First-principles data

Within DFT (r2SCAN), rhombohedral NaIrS2 (space group R-3m) is found to have a relative total energy ΔE of the chalcopyrite structure of 282 meV per atom.